DFT results

formula  functional  result
S_Si defect at film site 5 of Si/a-Ti0.50Si0.50 interface sample 3 (coordination environment: 8 Ti, 1 Si)  r²SCAN  excess volume introduced by the dopant 1.74 Å³; energy left over after taking out the dopant atom 0.40 eV; magnitude of the residual volume change ΔV_res after dopant removal 3.6 Å³
O/Co(0001) system at an applied strain of +0.8%  r2SCAN (VASP)  oxygen adsorption energy (θ = 1/4 ML) -2.85 eV; incremental adsorption energy of O from 1/4 to 1/2 ML coverage -2.00 eV; differential O adsorption energy from 1/2 to 1 ML -1.21 eV; adsorbate-induced work function change at 1/4 ML 0.56 eV